Calculated properties

Formula & Symmetry & Case & Method & Remark & Result \\
\hline
clean Mo(110) vs. amorphous SiO2 with 4.1 OH/nm² & - & initial uptake of Mo(C6H6)2 after the inhibitor bis(dimethylamino)dimethylsilane (100 Pa; a full layer wherever it stays), precursor at 10 Pa & transition-state theory on optB88-vdW//r2SCAN+rVV10 (no better than guessing on published processes) & r2SCAN+rVV10 missed its lab check on sticking probabilities; first steps on ideal surfaces, not a film's selectivity; one patch of a glass that a learned potential made; the slab has a lower form; this approach missed its lab check on selectivity; uptake on Mo(110) may be too high; uptake on SiO2 is rough & log10[uptake rate on Mo(110) / uptake rate on SiO2] at 250 °C 3.7; log10[uptake rate on Mo(110) / uptake rate on SiO2] at 350 °C 2.5 \\
cubic Mo3Si & Pm-3n & off-center C on the Mo site & r²SCAN & - & defect relaxation volume (216-site supercell) -5.4 Å3; separation between the defect atom and its nearest Si neighbour 2.01 Å; off-center displacement of the C defect atom 0.98 Å; Q_Bader(C), defect atom -1.56 e \\
the reaction AlClI3* → AlClI2* + I* on Al/Co-terminated CoAl(110) & - & - & harmonic transition-state theory on r2SCAN+rVV10//rev-vdW-DF2 & the same calculation in rev-vdW-DF2 missed its lab check on barriers; the saddle is mainly another motion than the bond's breaking; the slab's lower magnetic state isn't used & base-10 logarithm of the forward reaction rate constant in s⁻¹ at 200 °C 11.7; base-10 logarithm of the forward reaction rate constant in s⁻¹ at 300 °C 11.8; base-10 logarithm of the forward reaction rate constant in s⁻¹ at 400 °C 11.9 \\
cubic BAs & - & arsenic-site sulfur (S(As)), charge +1 & r²SCAN & - & distance of the sulfur atom from its nominal lattice position 0.00 Å \\
surface step Rh(CH2CHCH2)3* + O* → Rh(CH2CHCH2)2* + CH2CH(CH2)O* on the (211) face of rhodium & - & - & r2SCAN+rVV10//rev-vdW-DF2 & the same calculation in rev-vdW-DF2 missed its lab check; a much lower path may exist; only an estimate, as no saddle converged; the slab's lower magnetic state isn't used & reaction barrier referenced to the separately adsorbed reactants 1.27 eV \\
gaseous P(NMe2)3 & - & name: tris(dimethylamino)phosphine & PBE0-D3(BJ)//ωB97X-D3(BJ) & not checked against measurements & vertical IP 7.34 eV; adiabatic IP 6.53 eV \\
gas-phase reaction B(NEtMe)3 + H2S → B(NEtMe)2(SH) + HNEtMe & - & - & transition-state theory on r2SCAN-D4//PBE0-D3(BJ) & not checked against measurements; the barrier from the reactants' complex may be much higher & base-10 logarithm of the per-molecule reaction rate in s⁻¹ at 200 °C and p(co-reactant) = 100 Pa -5.9; base-10 logarithm of the per-molecule reaction rate in s⁻¹ at 300 °C and p(co-reactant) = 100 Pa -4.5; base-10 logarithm of the per-molecule reaction rate in s⁻¹ at 400 °C and p(co-reactant) = 100 Pa -3.5 \\
loss of O⁺ from gas-phase HO2⁺ leaving neutral OH & - & parent molecule: hydroperoxyl radical & ωB97M-V//ωB97X-D3(BJ) & not checked against measurements; unsure, as CCSD(T) disagrees & reaction energy for dissociation at 0 K 5.43 eV \\
the gas-phase dissociation Nb(OEt)4⁻ → Nb(OEt)3 + OEt⁻ & - & - & ωB97M-V//ωB97X-D3(BJ) & not checked against measurements & reaction energy for dissociation at 0 K 2.84 eV \\
Si22C22O33H66 model of organosilicate glass (SiCOH) with a methyl-to-silicon ratio of 1 & - & reaction Si-CH3 + HCl → Si-Cl + CH4 of one molecule with one Si-CH3 bond, mean over 3 typical bonds & r2SCAN on r2SCAN+rVV10 geometries & barely checked against measurements; the glass is a bond-switching model; probably about 0.2 eV too low, to judge by coupled cluster on molecules & barrier height ΔE‡ relative to the infinitely separated molecule and glass 1.85 eV; activation energy relative to the molecule's lowest-energy state next to the bond 2.10 eV \\
1L H-MoSTe (Te-Mo-S, Te side down) on 1L WSe2 in the AbA CaC configuration & - & sites lettered from the bottom, anions in capitals, strained to a common lattice & optB86b-vdW & not checked against measurements & valence-band maximum (VBM) vs. vacuum above the slab -6.116 eV; conduction-band minimum (CBM) measured from the upper-surface vacuum level -5.122 eV \\
amorphous Si3N4 surface with 4.3 NH2 nm⁻² and 4.3 NH nm⁻² & - & reaction CF3COOH → O2CCF3* + H* (opening one of the surface's Si-N bonds), 1.16 nm² cell, gas at 10 Pa & transition-state theory on HSE06-D3(BJ)//r2SCAN+rVV10 & r2SCAN+rVV10 missed its lab check on sticking probabilities; its edge-sharing tetrahedra may be unusually reactive; one patch of a glass that a learned potential made; the product can fall back, so it assumes a further step that takes 1 s; the slab has a lower form; with estimated vibrations & lg(r_net / s⁻¹) per site, competing pathways excluded, T = 150 °C 2.0; lg(r_net / s⁻¹) per site, competing pathways excluded, T = 250 °C -1.0; lg(r_net / s⁻¹) per site, competing pathways excluded, T = 350 °C -3.0; lg(r_net / s⁻¹) per site, competing pathways excluded, T = 450 °C -4.5 \\
Si-doped m-ZrO2 (space group P21/c), 6.25 cat.% Si, with uncompensated O vacancies at 3.12% of O sites & - & stress-free, one quasi-random Zr30Si2O62 cell & r2SCAN+rVV10 & not checked against measurements & ⟨ε^S⟩, static relative permittivity 20.0; average high-frequency dielectric constant ε_∞ 5.20; lowest principal static dielectric constant at constant strain 16.3; ε_2^S (static, ε_1^S ≤ ε_2^S ≤ ε_3^S, principal values) 19.7; maximum principal value of the clamped static dielectric tensor (constant strain) 24.0 \\
m-HfO2 & - & cobalt interstitial defect (Co(i)), net spin 1 μB at charge +2 and 2 μB at charge +1 & DD-r2SCAN & - & double donor level (+2/+1) above E_v 3.45 eV; double donor level (+2/+1) below E_c 3.13 eV \\
reaction InH(NH2)2⁺(g) → InH(NH2)⁺(g) + NH2(g) & - & - & ωB97M-V//ωB97X-D3(BJ) & not checked against measurements; a structure keeps a stray imaginary mode & reaction energy for dissociation at 0 K 1.36 eV \\
substitutional defect Ga_Sn in an unsupported 1T-SnS2 sheet one monolayer thick & - & - & r2SCAN+rVV10 & a lower bound, as the guest's own compounds aren't counted; not checked against measurements & ΔH_f(q = 0), Sn-rich, Ga referenced to its elemental solid 1.17 eV; ΔH_f(q = 0), S-rich, Ga referenced to its elemental solid -0.21 eV \\